First-principles data

According to PBEsol ΔSCF on r²SCAN+rVV10 geometries, a surface Ir atom (bonded to 9 Ir, and to Cl of the adsorbate; 1.2 Å below the adsorbate-free surface's top heavy atom; one of 2 alike) beside intact adsorbed HfCl4 on (111) surface of iridium with 25% of its fcc hollows occupied by oxygen in a 2×2 superstructure (adsorption density 0.98 nm⁻²) (remark: its lab check passed, but had no case like this) has an Ir 4f7/2 core-electron binding energy (CEBE) from EF on a scale anchored to one measured line of 60.48 eV and an Ir 4f7/2 relative binding energy (substrate line set to zero) of -0.33 eV.